| formula | case | theory | remark | result |
|---|---|---|---|---|
| non-crystalline In–Ga–Zn oxide with [In]:[Ga]:[Zn] = 4:2:3 | 12 O atoms (those within 4 Å of the defect) at an O vacancy (charge 0; the missing O was bonded to 2 In and 2 Zn; nearest metals In at 2.1 Å, Zn at 2.1 Å, Zn at 2.6 Å, In at 3.2 Å and In at 3.5 Å) | DFT-r2SCAN | not checked against measurements; a learned potential made the glass; it may ionize in a larger cell; includes a lasting rearrangement of the glass | mean initial-state O 1s core-level shift (CLS) in binding energy vs. the same atoms without the defect 0.20 eV |
| a-InGaZnO4 | 13 O atoms (those within 4 Å of the defect) at an O vacancy holding one H (charge +1; as H on metal; the missing O was bonded to 2 In and 2 Zn; nearest metals Zn at 1.9 Å, In at 2.0 Å, In at 2.4 Å, Zn at 2.5 Å and Zn at 3.8 Å) | DFT-r2SCAN | not checked against measurements; a learned potential made the glass; without the cell's charged background, about 0.2 eV higher per unit of positive charge | mean initial-state O 1s core-level shift (CLS) in binding energy vs. the same atoms without the defect 0.14 eV |
| indium zinc oxide (amorphous, 5 In per 1 Zn) | 102 O atoms, defect-free, melt-quenched sample 2 | DFT-r2SCAN | not checked against measurements; a learned potential made the glass | average initial-state O 1s binding energy shift of the 4 atoms bonded to 2 In and 1 Zn, relative to the average over all O atoms -0.45 eV; average initial-state O 1s binding energy shift of the 4 atoms bonded to 2 In and 2 Zn, relative to the average over all O atoms 0.28 eV; average initial-state O 1s binding energy shift of the 23 atoms coordinated by 3 In, relative to the average over all O atoms -0.20 eV; average initial-state O 1s binding energy shift of the 30 atoms bonded to 3 In and 1 Zn, relative to the average over all O atoms 0.05 eV; average initial-state O 1s binding energy shift of the 36 atoms coordinated by 4 In, relative to the average over all O atoms 0.16 eV; average initial-state O 1s binding energy shift of the 3 atoms bonded to 1 In and 2 Zn, relative to the average over all O atoms -0.47 eV |
| indium zinc oxide (amorphous, 1 In per 1 Zn) | 12 O atoms (those within 4 Å of the defect) at an O vacancy (charge +2; the missing O was bonded to 3 In and 2 Zn; nearest metals In at 2.0 Å, In at 2.4 Å, Zn at 2.5 Å, Zn at 2.7 Å and In at 2.7 Å) | DFT-r2SCAN | not checked against measurements; a learned potential made the glass; without the cell's charged background, about 0.2 eV higher per unit of positive charge | mean initial-state O 1s core-level shift (CLS) in binding energy vs. the same atoms without the defect 0.03 eV |
| HfO2 on Si(001) with an interfacial SiO2 layer | model's 2 O atoms bonded to three Hf and one Si in the amorphous HfO2 in a stack | PBEsol on HSE06 geometries | atoms' shifts narrowly missed their lab check; one small model of the interface; includes this model's interface dipole | mean O 1s binding energy shift in the initial-state approximation with respect to the average line position within the amorphous SiO2 on top of the channel 0.60 eV; minimum initial-state O 1s BE shift vs. the mean BE inside a-SiO2 on the channel's top face 0.59 eV; maximum initial-state O 1s core-level shift relative to the mean line inside the amorphous SiO2 on the upper face of the channel 0.60 eV |
| non-crystalline In–Ga–Zn oxide with [In]:[Ga]:[Zn] = 2:1:2 | 10 O atoms (those within 4 Å of the defect) at an O vacancy (charge +2; the missing O was bonded to 3 In and 1 Zn; nearest metals In at 2.1 Å, Zn at 2.1 Å, In at 2.3 Å, In at 2.7 Å and In at 3.3 Å) | DFT-r2SCAN | not checked against measurements; a learned potential made the glass; without the cell's charged background, about 0.2 eV higher per unit of positive charge | mean initial-state O 1s core-level shift (CLS) in binding energy vs. the same atoms without the defect 0.20 eV |
| non-crystalline In–Ga–Zn oxide with [In]:[Ga]:[Zn] = 1:1:4 | 14 non-hydroxyl O atoms (those within 4 Å of the defect) at interstitial H (charge -1; as a hydroxyl; nearest metals Zn at 2.3 Å, In at 2.6 Å, Ga at 2.7 Å, In at 2.8 Å and Ga at 2.8 Å) | DFT-r2SCAN | not checked against measurements; a learned potential made the glass; it may ionize in a larger cell; metals trap two of the electrons, and in HSE06 such forms are almost never as stable as charge +1; without the cell's charged background, about 0.2 eV higher per unit of positive charge | mean initial-state O 1s core-level shift (CLS) in binding energy vs. the same atoms without the defect -0.05 eV |
| gallium zinc oxide (amorphous, 2 Ga per 1 Zn) | 13 non-hydroxyl O atoms (those within 4 Å of the defect) at interstitial H (charge +1; as a hydroxyl; nearest metals Ga at 2.2 Å, Ga at 2.3 Å, Ga at 2.6 Å, Ga at 2.8 Å and Ga at 3.4 Å) | DFT-r2SCAN | not checked against measurements; a learned potential made the glass; without the cell's charged background, about 0.2 eV higher per unit of positive charge | mean initial-state O 1s core-level shift (CLS) in binding energy vs. the same atoms without the defect 0.08 eV |
| non-crystalline In–Ga–Zn oxide with [In]:[Ga]:[Zn] = 1:1:2 | 14 non-hydroxyl O atoms (those within 4 Å of the defect) at interstitial H (charge +1; as a hydroxyl; nearest metals Zn at 2.3 Å, Zn at 2.5 Å, Ga at 2.5 Å, In at 2.9 Å and Ga at 3.0 Å) | DFT-r2SCAN | not checked against measurements; a learned potential made the glass; without the cell's charged background, about 0.2 eV higher per unit of positive charge | mean initial-state O 1s core-level shift (CLS) in binding energy vs. the same atoms without the defect 0.16 eV |
| amorphous In-Ga-Zn oxide (In:Ga:Zn = 3:1:2) | 13 O atoms (those within 4 Å of the defect) at an O vacancy holding one H (charge +1; as H on metal; the missing O was bonded to 3 In and 1 Ga; nearest metals In at 2.0 Å, In at 2.2 Å, In at 2.3 Å, Ga at 2.8 Å and Zn at 3.2 Å) | DFT-r2SCAN | not checked against measurements; a learned potential made the glass; without the cell's charged background, about 0.2 eV higher per unit of positive charge | mean initial-state O 1s core-level shift (CLS) in binding energy vs. the same atoms without the defect 0.07 eV |
| amorphous In-Ga-Zn oxide (In:Ga:Zn = 1:3:2) | 96 O atoms, defect-free, quenched sample 5 | DFT-r2SCAN | not checked against measurements; a learned potential made the glass | initial-state O 1s core-level shift (CLS) averaged over the 3 sites bonded to 2 In, 1 Ga and 1 Zn and referenced to the mean binding energy of all O sites 0.24 eV; average initial-state O 1s binding energy shift of the 13 atoms bonded to 1 In and 2 Ga, relative to the average over all O atoms 0.06 eV; initial-state O 1s core-level shift (CLS) averaged over the 3 sites bonded to 1 In, 2 Ga and 1 Zn and referenced to the mean binding energy of all O sites -0.20 eV; initial-state O 1s core-level shift (CLS) averaged over the 11 sites bonded to 1 In, 1 Ga and 1 Zn and referenced to the mean binding energy of all O sites -0.24 eV; initial-state O 1s core-level shift (CLS) averaged over the 9 sites bonded to 1 In, 1 Ga and 2 Zn and referenced to the mean binding energy of all O sites 0.16 eV |
| amorphous In-Ga oxide (In:Ga = 1:2) | 14 O atoms (those within 4 Å of the defect) at an O vacancy holding one H (charge -1; as H on metal; the missing O was bonded to 4 In; nearest metals In at 2.0 Å, In at 2.1 Å, In at 2.2 Å, In at 2.8 Å and Ga at 3.3 Å) | DFT-r2SCAN | not checked against measurements; a learned potential made the glass; metals trap two of the electrons, and in HSE06 such forms are almost never as stable as charge +1; without the cell's charged background, about 0.2 eV higher per unit of positive charge | mean initial-state O 1s core-level shift (CLS) in binding energy vs. the same atoms without the defect -0.22 eV |